Calculated properties

tetragonal BaPbCaWO6 (I-4)
functional: GGA-PBEsol
remark: doubtful: the cell and its end members may not have kept one structure
energy of mixing from Ba2CaWO6 and Pb2CaWO6 in the I4/m structure: 0.458 meV/atom